Q: What does DFT-r2SCAN give for Cu₄SbV (P4/mmm, #123)?
A: The magnetic moment is 0.00 μB/atom.

Q: What does r²SCAN+rVV10 give for the (110) surface plane of BaGe₃Ir (I4mm, #107)?
A: The surface energy is 1.28 J/m2.